Calculated properties

Compound	Case	Functional	Remark	Calculated mean energy of the minority-spin Ga p level in the gap (above the valence band edge) [eV]	Calculated bottom of the minority-spin Ga p level in the gap (above the valence band edge) [eV]	Calculated top of the minority-spin Ga p level in the gap (above the valence band edge) [eV]	Filling of the minority-spin Ga p level in the gap [%]	Share on Ga of the minority-spin Ga p level in the gap [%]
Ga-doped 4H-SiC (P6₃mc, 1.56% of C sites substituted, 7.6×10²⁰ cm⁻³)	neutral impurity under periodic boundary conditions, hexagonal-layer site surrounded by 4 Si, site-symmetry group 3m, cell held at the undoped r2SCAN lattice, without spin-orbit coupling	TASK on r2SCAN geometries	not checked against measurements; another form is close in energy, and other methods may prefer it	1.19	0.88	1.55	67	31